Within PBEsol, SrAuGa (No. 62) is found to have a ΔEf of -0.67 eV atom⁻¹.